Simulation summary

Task: estimate the DFT-PBEsol result for Mg₂MnCdSeTe₃ in Pm (remark: not the ground state).
Answer: atomic volume 30.9 A^3/atom

Task: estimate the DFT-r2SCAN result for PtNiGeSi in Pm.
Answer: theoretical density 10.39 g/cm3, ⟨d_NN⟩ 2.356 angstrom, lattice parameter a 5.475 angstrom, cell parameter along the b axis 3.492 angstrom, unit-cell edge length c 5.926 angstrom and β angle of the conventional unit cell 90.41 °

Q: What does DFT-PBEsol give for Zr₅Au₃ in P4/mmm?
A: The lowest q = 0 optical phonon frequency ν_opt (minus sign if imaginary) is 49.03 1/cm.

Q: What does DFT-r2SCAN give for La₉Mn₂Sn₃ in P3̄m1?
A: The density of states N(E) averaged over approximately E_F ± 0.4 eV is 0.637 states/eV per atom.

Task: estimate the DFT-r2SCAN result for Ni₃Ga in I4/mmm (uniaxially strained by -1.5% along [110]).
Answer: mean Fermi speed 1.871 10⁵ m/s, strain-induced change in total energy 1.380 meV/atom and σ (uniaxial, tension positive) -2.360 GPa

Q: What does DFT-PBEsol give for RuCo₄Ga₃ in P4/mmm?
A: The atomic volume is 11.5 A^3/atom.

Task: estimate the r²SCAN+D3(BJ) result for SnSeS in P4̄m2.
Answer: atomic volume 27.6 A^3/atom

Q: What does PET-OMat-S (machine-learned potential) give for IrCo₄Ag₃ in P3m1?
A: The compression modulus is 149 GPa.